amorphous form of InGaZnO4, Ga atom (bonded to 4 O; 3.77 Å from the defect) at an O vacancy holding one H (charge -1; as H on metal; the missing O was bonded to 1 In, 1 Ga and 2 Zn; nearest metals Zn at 1.9 Å, Zn at 2.1 Å, In at 2.7 Å, Ga at 2.7 Å and Zn at 3.1 Å) by HSE06 on r2SCAN geometries (remark: such values missed their lab check; a learned potential made the glass; metals trap two of the electrons, and in HSE06 such forms are almost never as stable as charge +1) → C_Q(⁷¹Ga) 28.5 MHz